{"compound": "O vacancy near the monoclinic-HfO2(001)/amorphous-SiO2 interface", "system": "d = 0.8 Å from interface 2 into m-HfO2", "method": "r²SCAN", "remark": "one site in one model; one charge is only metastable; a lower electronic state wasn't relaxed; the same calculation in HSE06 missed its lab check", "transition level above valence band of monoclinic HfO2 (-1/-2) [eV]": 5.06}